Calculated properties

Crystal; Symmetry; Case; Method; Remark; Result
4H-SiC; P63mc; interstitial Fe; r2SCAN with HSE06 band edges; -; "unpaired electrons (charge +2) 0.00; unpaired electrons (charge 0) 2; unpaired electrons (charge -1) 1; unpaired electrons (charge -2) 0.00"
cubic Sc2O3; Ia-3, no. 206; chlorine at the oxygen position (Cl_O); r2SCAN with HSE06 band edges; -; "unpaired electrons (charge +1) 0.00; unpaired electrons (charge 0) 1; unpaired electrons (charge -1) 0.00"
fischesserite (AuAg3Se2); -; manganese at the silver position (Mn_Ag); r2SCAN with HSE06 band edges; further charges may be stable; unpaired electrons (charge +1) 5
columbite-type MgV2O6; Pbcn; O vacancy, site 8d at 0.08 0.12 0.6; r2SCAN with HSE06 band edges; further charges may be stable; "unpaired electrons (charge +2) 0.00; unpaired electrons (charge +1) 1"